Simulation summary

r2SCAN predicts that Li2Pd3Ag4 (C2/m) has a nearest neighbours (Li–Pd) of 2.70 Å, a nearest neighbours (Li–Ag) of 2.77 Å and a nearest neighbours (Pd–Ag) of 2.77 Å.
r2SCAN gives Ti5Mn4Ga (No. 123) a nearest neighbours (Ti–Mn) of 2.53 Å and a nearest neighbours (Ti–Ga) of 2.72 Å.
r2SCAN predicts that LaAlS3 (No. 14) has a nearest neighbours (Al–S) of 2.33 Å and a nearest neighbours (La–S) of 2.88 Å.
r²SCAN+rVV10 gives K3Dy2TmSe6 (No. 12) a nearest neighbours (Tm–Se) of 2.84 Å, a nearest neighbours (Dy–Se) of 2.87 Å and a nearest neighbours (K–Se) of 3.25 Å.
r2SCAN gives RaPuF6 (No. 166) a nearest neighbours (Pu–F) of 2.16 Å and a nearest neighbours (Ra–F) of 2.68 Å.
r2SCAN gives Sr2YBiCu2O7 (Ima2) a nearest neighbours (Cu–O) of 1.90 Å, a nearest neighbours (Bi–O) of 2.17 Å, a nearest neighbours (Y–O) of 2.39 Å and a nearest neighbours (Sr–O) of 2.65 Å.
r²SCAN+rVV10 predicts that C12H12N2O6 (No. 2) has a nearest neighbours (H–O) of 1.03 Å, a nearest neighbours (H–N) of 1.04 Å, a nearest neighbours (C–H) of 1.08 Å and a nearest neighbours (C–O) of 1.22 Å.
r2SCAN predicts that LaCu6Ga6 (No. 71) has a nearest neighbours (Cu–Ga) of 2.53 Å, a nearest neighbours (Cu–Cu) of 2.54 Å, a nearest neighbours (Ga–Ga) of 2.59 Å and a nearest neighbours (La–Ga) of 3.01 Å.
r²SCAN+U+rVV10 predicts that RbCuSbCl6 (No. 1) has a nearest neighbours (Cu–Cl) of 2.24 Å, a nearest neighbours (Sb–Cl) of 2.44 Å and a nearest neighbours (Rb–Cl) of 3.14 Å.
r2SCAN predicts that Cr3NiRh6 (No. 11) has a nearest neighbours (Ni–Rh) of 2.54 Å, a nearest neighbours (Cr–Rh) of 2.61 Å and a nearest neighbours (Rh–Rh) of 2.64 Å.
r2SCAN gives CaAu2Al (No. 62) a nearest neighbours (Au–Al) of 2.59 Å and a nearest neighbours (Ca–Au) of 3.09 Å.
r²SCAN+U predicts that SrNi3Rh4O12 (No. 204) has a nearest neighbours (Ni–O) of 1.93 Å, a nearest neighbours (Rh–O) of 2.00 Å and a nearest neighbours (Sr–O) of 2.68 Å.